Calculated properties

| Compound | Symmetry | Case | Theory | Remark | Result | experiment |
|---|---|---|---|---|---|---|
| a-In-Ga-Zn-O (In:Ga:Zn = 2:1:3) containing an H_i defect | - | net charge 0, H bridging three Zn atoms at 1.61, 1.74 and 1.88 Å, minimum H–O separation 2.17 Å | DFT (r2SCAN) | a learned potential made the glass | net charge on H by Bader partitioning -0.26 e | - |
| bare NiSi(010), in the setting Pnma, whose b is the shortest axis | - | surface Si atom (bonded to 4 Ni and Si, and to Si of the adsorbate; 0.2 Å above the adsorbate-free surface's top heavy atom; one of 2 alike) beside reacted SiF2 (split into FSi (on Ni and Si) and F (on Si)), coverage 0.89 per nm² | r²SCAN on r²SCAN+rVV10 geometries | the thin slab distorts; the surface is metastable, as it has a lower form; other products may be lower | Si Bader charge (ground state) 0.20 e; QTAIM charge of Si in the presence of the core hole, including the hole's charge -0.67 e; peak-to-peak variation of the initial-state silicon 2p3/2 shift among like atoms 0.05 eV | - |
| low-density a-InGaZnO4 model with ρ = 5.24 g·cm⁻³ | - | O atom (bonded to 1 In, 1 Ga and 1 Zn at 1.86 to 2.13 Å), quenched structure 8, no defects | HSE06 on r²SCAN geometries | such values missed their lab check; a learned potential made the glass | ¹⁷O quadrupole coupling C_Q (eQV_zz/h) 3.17 MHz | - |
| one adsorbed iridium atom at a step with a triangular microfacet (B type) on the (111) surface of rhodium | - | - | RPBE | the same calculation in r2SCAN+rVV10 missed its lab check on barriers; the adatom is metastable, as it's lower once it enters or rearranges the surface | E_d on the upper terrace (hop mechanism) 0.247 eV; E_a for hopping along the step foot 0.736 eV; energy barrier for an adatom at the upper step edge to hop down to the lower terrace 0.453 eV; Ehrlich–Schwoebel barrier for hopping (step-descent saddle energy minus terrace saddle energy) 0.233 eV; downhill exchange barrier at the step, from the upper edge 0.106 eV; Ehrlich-Schwoebel (ES) barrier, exchange mechanism, as descent saddle minus terrace saddle -0.114 eV | - |
| Ga | Cmcm | - | r²SCAN + Boltzmann transport | the lattice has imaginary phonons at 295 K in one or more functionals | phonon-limited electrical resistivity along a at 673 K 27.7 micro-ohm cm; b-axis phonon-limited resistivity at 673 K 23.4 micro-ohm cm; ρ_ph along the c axis at 673 K 18.1 micro-ohm cm; orientationally averaged phonon-limited resistivity at 673 K 22.4 micro-ohm cm | - |
| amorphous Ga2O3 | - | Ga atom (with a share of the trapped electrons; neighbours O at 1.85, 1.93, 2.04 and 2.12 Å; nearest metal Ga at 2.48 Å; 2.69 Å from the defect) at interstitial H (charge -1; as a hydroxyl; nearest metals Ga at 2.4 Å, Ga at 2.7 Å, Ga at 3.6 Å, Ga at 3.7 Å and Ga at 3.7 Å) | r²SCAN ΔSCF | not checked against measurements; a learned potential made the glass; metals trap two of the electrons, and in HSE06 such forms are almost never as stable as charge +1; without the cell's charged background, about 0.2 eV higher per unit of positive charge | gallium 2p core-level binding energy minus its mean value in the film without defects -0.60 eV | - |
| crystalline Si3Ge (P-4m2) with 7.5×10²⁰ cm⁻³ of Bi impurities at 6.25% Ge-site occupancy | - | ordered-alloy model without spin-orbit coupling, periodic arrangement of neutral dopant atoms, undoped bulk r2SCAN cell dimensions | LAK on r²SCAN geometries | the same calculation in HSE06 missed its lab check | calculated band gap change of the undoped host at the same electron concentration in a jellium background 0.003 eV | - |
| NH2OH binding to [Pb(H2O)6]²⁺ in water (giving [Pb(NH2OH)(H2O)5]²⁺ + H2O) | - | ligand, in any protonation state: hydroxylamine | ωB97M-V/SMD//B3LYP-D4 with no outer waters | this method missed its lab check; the method's mean absolute error on like measurements is 8.1 log units | base-10 logarithm of the binding constant K at 25 °C 0.5; standard reaction Gibbs energy at 25 °C -2.6 kJ mol⁻¹ | - |
| near-interfacial O vacancy with incorporated hydrogen and fluorine in the all-amorphous SiO2/InGaZnO4 heterostructure (model no. 2) | - | at a depth of 1.2 Å in amorphous InGaZnO4 from interface 1 | DFT (r2SCAN) | one site in one model; shallow levels aren't counted | charge state stable throughout the band gap of amorphous InGaZnO4 2 e | - |
| bare W(110) slab | - | WCl5 adsorbed on a full inhibitor layer of acetic acid (bound by AcOH → C2H3O2* + ½ H2; 7.4 per nm²), supercell area of 1.48 nm² | transition-state theory on rev-vdW-DF2//r²SCAN+rVV10 | not checked against measurements; the adsorbed precursor is ionized, so this holds only at about one per cell; with estimated vibrations | Arrhenius activation energy for molecular desorption (400 °C) 0.97 eV; lg(k_des/s⁻¹), molecular desorption, T = 250 °C 7.6; lg(k_des/s⁻¹), molecular desorption, T = 400 °C 9.7; lg(k_des/s⁻¹), molecular desorption, T = 550 °C 11.0 | - |
| rutile TiO2 with 2 Al for Ti and 1 O vacancy in 16 formula units | - | lowest arrangement found, (001) film at -1% biaxial strain, space group Fmm2 | DD-PBE0 on r²SCAN+rVV10 geometries | not checked against measurements; the rutile cell can't hold a distortion that may lower it | calculated band gap 3.31 eV | - |
| clean germanium (100) surface with buckled Ge-Ge dimers and p(2×2) periodicity | - | etch step (*Ge)2(*GeBr)GeBr → (*Ge)2GeBr2 + *Ge (Br moving from its neighbour; once the site has reacted with 1 Br2), cell area 1.28 nm² | r²SCAN+rVV10 | other bonds change too; the saddle covers only part of the step; the saddle may be that of another motion | zero-point energy correction to the barrier height -0.02 eV | - |
| CH3C(CH)CH2 adsorbed on the Mo(321) surface | - | - | rev-vdW-DF2 | - | net Bader charge of the adsorbate -0.98 e; work function change upon adsorption at one adsorbate per 1.11 nm² -0.33 eV; highest harmonic wavenumber of the adsorbate 3017 cm^-1 | - |
| aluminum nitride | - | Hg_Al center, ground-state structure at each charge state q | hybrid DFT (HSE06) | not checked against measurements | P_min (q = +1, E_F at VBM), lowest principal value of the elastic dipole tensor P_ij (P > 0 for expansion) 8.4 eV; intermediate principal value of the elastic dipole tensor (positive = expansive) for charge state +1, Fermi level at the VBM 15.8 eV; P_max(q = +1, E_F = E_VBM), largest eigenvalue of the elastic dipole tensor (positive = expansion) 19.1 eV | - |
| amorphous SiO2 with a surface OH concentration of 4.1 × 10¹⁴ cm⁻² | - | etch step (*O)2SiF2 + FNO(g) → (*O)SiF3 + *ONO (FNO breaking the Si-O back bond; once the site has reacted with 1 HF), 1.45 nm² slab cell, reaction at the Si with starting bonds of 1.57 and 1.58 Å to F and 1.60 and 1.61 Å to O, of which the 1.61 Å one is cleaved | r²SCAN+rVV10 | one patch of a glass that a learned potential made; one site of one small amorphous model; the surface is metastable, as it has a lower form | bond length d_Si–F in the product for the bond formed in the reaction 1.57 Å; bond length d_O–N in the product for the bond formed in the reaction 1.58 Å | - |
| P21/c monoclinic ZrO2 with cation-site Gd (3.12%) and anion-site F (1.56%) | - | no applied stress, one SQS realization with cell contents Zr31GdO63F | DFT (LDA) | not checked against measurements | orientationally averaged ε_∞ 5.24 | - |
| amorphous Si3N4 bearing 4.3 NH2 groups and 4.3 NH groups per square nanometer | - | O atom (in O2; bonded to O, and to Si of the surface) of reacted O2 (split into O (on N) and O (on Si)), surface concentration Γ = 0.86 nm⁻² | PBEsol ΔSCF on r²SCAN+rVV10 geometries | not checked against measurements; one small patch, and a learned potential made the glass; the surface is metastable, as it has a lower form; other products may be lower; less sure, as electrons probably drifted into a level that the hole pulls down | O 1s core-level shift with respect to O bound to 2 H atoms in gaseous H2O -5.37 eV | - |
| gas-phase reaction SiH2(NEt2)2 → Si(NEt2)2 + H2 | - | - | ωB97M(2)//PBE0-D3(BJ) | the same calculation in ωB97M-V missed its lab check | enthalpy of activation at 298 K (one step) 304.1 kJ mol⁻¹ | - |
| a-InGaO (In:Ga = 1:5) | - | Ga atom (with a share of the trapped electrons; neighbours O at 1.87, 1.95 and 2.02 Å; nearest metal Ga at 2.56 Å; 1.48 Å from the defect) at an O vacancy (charge 0; the missing O was bonded to 3 Ga; nearest metals Ga at 1.5 Å, Ga at 1.6 Å, Ga at 2.3 Å, In at 3.1 Å and Ga at 3.4 Å) | LAK ΔSCF on r²SCAN geometries | not checked against measurements; a learned potential made the glass | gallium 2p core-level binding energy minus its mean value in the film without defects -0.34 eV | - |
| diffusion of the Si vacancy along the coincidence interface of C54 TiSi2(001) with two sheets of graphene | - | matched at 1:4 surface cells, rotated by 0.1°, graphene strained by -2.8% and -3.4%, with a the shortest axis and c the longest | rev-vdW-DF2 | the same calculation in r2SCAN missed its lab check; an idealized interface | energy change on moving the defect from bulk TiSi2 to the boundary (negative if energetically favourable) -1.76 eV | - |
| added ruthenium atom in amorphous SiOₓ at x = 1.5 | - | most stable site in each amorphous cell, cell-averaged | DD-PBE0 on r²SCAN geometries | not checked against measurements; the glass is a bond-switching model | transition level ε(2+/+) measured from the VBM 1.10 eV; transition level ε(+/0) measured from the VBM 1.83 eV; transition level ε(0/-) measured from the VBM 4.02 eV | - |
| amorphous Al2O3 with 7.2×10¹⁴ OH/cm² | - | reaction O-H* + Mo(MeCp)(CO)2(NO) → O-Mo(CO)2(NO)* + MeCpH (Mo(MeCp)(CO)2(NO) = dicarbonyl(methylcyclopentadienyl)(nitrosyl)molybdenum) at a full inhibitor layer of bis(dimethylamino)dimethylsilane (bound by SiMe2(NMe2)2 + H* → SiC4H12N* + C2H7N; 1.8 per nm²), less one molecule per cell,, 1.11 nm² surface unit cell, gas-phase pressure of 10 Pa | transition-state theory on r²SCAN+rVV10 | not checked against measurements; one patch of a glass that a learned potential made; the slab has a lower form; with estimated vibrations | lg(r_net / s⁻¹) per site, competing pathways excluded, T = 150 °C -7.5; lg(r_net / s⁻¹) per site, competing pathways excluded, T = 250 °C -6.5; lg(r_net / s⁻¹) per site, competing pathways excluded, T = 350 °C -5.9 | - |
| clean (2 × 1) Si(001) surface | - | band of the Si-Si stretch of SiH2 bonded to Cl and Si (mixed with the motion of the slab's own bonds; one mode per cell) at the reacting site after the step SiH3Cl(g) → SiH2Cl* + H* (at the two atoms of one dimer (bare Si and bare Si)), simulation cell of 2.4 nm² | r²SCAN+rVV10 | the product may have lower forms | mean bond distance of the stretching bonds 2.333 Å; interatomic force constant along the bond axis, from the Cartesian Hessian 9.3 eV/Å²; weight of the assigned motion in the band 54 % | - |
| hexagonal rhodium monoboride | - | - | DFT (PBEsol) | - | lattice constant a 3.3562 Å; c lattice constant 4.085 Å | a = 3.309, c = 4.224 Å (hexagonal) |